Simulation summary

| crystal | space group | system | theory | remark | average DOS within approximately ±0.2 eV of the Fermi level [states/eV per atom] |
|---|---|---|---|---|---|
| VNi$_{6}$Bi | P4/mmm, tetragonal | -3% biaxial strain in (001), no Poisson relaxation | WC | doubtful: the average over energy may be far from the value at the Fermi level itself, and can even change the other way | 0.765 |